Computed values

r²SCAN molecular dynamics predicts that one impact of a neutral 25 eV Ne atom on SiO2 (amorphous, 1.4 free OH/nm²) (impacting along the normal, with in-plane distances of 0.34 Å from O (0.6 Å below the surface top) and 1.46 Å from Si (1.2 Å below the surface top), at 0 K) (remark: not checked against measurements; one trajectory, not a mean; a learned potential made the glass) has an angle of reflection θ_r of Ne relative to the normal of 52 deg and a θ_scat of reflected Ne (measured from the incident direction) of 128 deg.